Calculated properties

In2PAs in P-4m2 | PBE+rVV10L | lowest q = 0 optical phonon frequency ν_opt (minus sign if imaginary): 55.99 1/cm
tantalum(V) oxide in C2/m | PBE | lowest q = 0 optical phonon frequency ν_opt (minus sign if imaginary): 100.2 1/cm